- monoclinic GaAlCdSe4 (C2): LDA (remark: doubtful: it includes the strain energy of another functional's geometry) mixing enthalpy with respect to I-4 CdGa2Se4 and I-4 CdAl2Se4 1.510 meV atom⁻¹